{"formula": "reaction WOCl4(g) + 2/3 CH3CH2OH(g) → W(s) + 1/3 CO2(g) + CO(g) + 4 HCl(g)", "xc": "CCSD(T) with measured sublimation enthalpies", "Δ_rH(298 K) [eV]": 2.23}